Computed values

With DFT-PBEsol, we obtain for indium replacing cadmium (InCd) in Li$_2$MgAg$_4$Cd in R$\bar{3}$m, No. 166 (1 in 4) a near-Fermi-level density of states (DOS, window half-width ≈ 0.4 eV) of 0.310 states/eV per atom.
Calculations on δ-Al3Ni2 in P-3m1 with DFT-PBE yield a near-Fermi-level density of states (DOS, window half-width ≈ 0.2 eV) of 0.269 states/eV per atom.
Calculations on a (001) slab of rock-salt magnesium sulfide in Fm$\bar{3}$m, No. 225 (7.8 Å film) with DFT-PBE yield a surface formation energy of 0.41 J m⁻².
Calculations on ordered Sc$_{0.75}$Al$_{0.25}$N in R$\bar{3}$m, No. 166 with DFT-PBEsol yield a heat of formation of -1.84 eV/atom.
With DFT-r2SCAN, we obtain for a (10$\bar{1}$0) slab of WC (tungsten carbide) in P6$_3$mc, No. 186 (10.8 Å film) a work function of 4.33 eV. In experiments on WC (P-6m2), the work function is 3.6 eV (Richardson value, A = 2.7 A/cm2K2, thermionic emission).
Calculations on Bi substituting for Ge (site 2 of 2) in Ge2Sb2Te5 in Cm (1 in 8) with DFT-PBEsol yield a substitution energy E$_{sub}$ of -0.21 eV.
With DFT-r2SCAN, we obtain for the (101) surface of CuAl2-type CrSb2 in I4/mcm (4.2 Å film) a net spin moment of 1.30 μ_B/atom.
Calculations on a (010) slab of Fe$_3$Co in Cmmm, No. 65 (6.0 Å film) with DFT-PBE yield a mean NN distance of 2.431 Å, a distance between the top and bottom atomic planes of the slab of 4.049 Å and a minimum nearest-neighbour distance of 2.382 Å.
Calculations on BiSbSeTe$_2$ in C2/m, No. 12 with PBE+D3(BJ) yield a lattice parameter a of 19.87 Å, a b-axis lattice constant of 4.241 Å, a cell parameter along the c axis of 7.357 Å, a D$_{calc}$ of 7.177 g/cm³, a mean NN distance of 2.994 Å and a β (conventional cell) of 97.07 °.
With DFT-PBEsol, we obtain for a (110) slab of zinc-blende Si$_{0.5}$Ge$_{0.5}$ in F$\bar{4}$3m, No. 216 (7.8 Å film, hydrogen-capped) a computed band-gap energy of 1.14 eV. Experiment gives Si0.5Ge0.5 (alloy, amorphous) an optical gap of 1.43 eV (film, hydrogenated a-Si,Ge:H, about 50 at.% Ge, magnetron sputtered, Tauc plot).
Calculations on NaAgCO$_3$ in P6$_3$/mmc, No. 194 with DFT-r2SCAN yield a D$_{calc}$ of 4.336 g/cm³, a mean NN distance of 1.681 Å, a lattice parameter a of 5.200 Å, a cell parameter along the c axis of 6.243 Å, an avg. distance from Na to its 6 NNs of 2.316 Å and an avg. distance from Ag to its 6 NNs of 2.609 Å.
With DFT (LDA), we obtain for a neutral selenium vacancy (VSe) in B$_2$CSe in R3m, No. 160 (28-atom cell, from the pure elements) (remark: doubtful: it includes the strain energy of another functional's geometry) a ΔE$_f$ of 1.24 eV.